{"compound": "AcSbS₃", "space_group": "P2₁/m", "method": "r²SCAN + spin-orbit coupling", "valence spin splitting [meV]": 0.00, "valence spin splitting coefficient α [eV Å]": 0.00, "conduction spin splitting [meV]": 0.00, "conduction spin splitting coefficient α [eV Å]": 0.00}
{"compound": "Pb₂HfO₆", "space_group": "P4₂/mnm", "method": "r²SCAN + spin-orbit coupling", "valence spin splitting [meV]": 0.00, "valence spin splitting coefficient α [eV Å]": 0.00, "conduction spin splitting [meV]": 0.00, "conduction spin splitting coefficient α [eV Å]": 0.00}
{"compound": "Sr₃Mg₂Cu₂Sb₄", "space_group": "P-3m1", "method": "r²SCAN + spin-orbit coupling", "valence spin splitting [meV]": 0.00, "valence spin splitting coefficient α [eV Å]": 0.00, "conduction spin splitting [meV]": 0.00, "conduction spin splitting coefficient α [eV Å]": 0.00}
{"compound": "Ra(OH)Cl·2H₂O", "space_group": "P4/nmm", "method": "r²SCAN + spin-orbit coupling", "valence spin splitting [meV]": 0.00, "valence spin splitting coefficient α [eV Å]": 0.00, "conduction spin splitting [meV]": 0.00, "conduction spin splitting coefficient α [eV Å]": 0.00}
{"compound": "Li₅GeP₃", "space_group": "P2₁/c", "method": "r²SCAN + spin-orbit coupling", "valence spin splitting [meV]": 0.00, "valence spin splitting coefficient α [eV Å]": 0.00, "conduction spin splitting [meV]": 0.00, "conduction spin splitting coefficient α [eV Å]": 0.00}
{"compound": "C₆H₇NO₆S₂", "space_group": "P-1", "method": "r²SCAN + spin-orbit coupling", "valence spin splitting [meV]": 0.00, "valence spin splitting coefficient α [eV Å]": 0.00, "conduction spin splitting [meV]": 0.00, "conduction spin splitting coefficient α [eV Å]": 0.00}
{"compound": "Ag₄B₉Se₉", "space_group": "P-1", "method": "r²SCAN + spin-orbit coupling", "valence spin splitting [meV]": 0.00, "valence spin splitting coefficient α [eV Å]": 0.00, "conduction spin splitting [meV]": 0.00, "conduction spin splitting coefficient α [eV Å]": 0.00}
{"compound": "C₁₂H₁₆ClN₅O₂S", "space_group": "P-1", "method": "r²SCAN + spin-orbit coupling", "valence spin splitting [meV]": 0.00, "valence spin splitting coefficient α [eV Å]": 0.00, "conduction spin splitting [meV]": 0.00, "conduction spin splitting coefficient α [eV Å]": 0.00}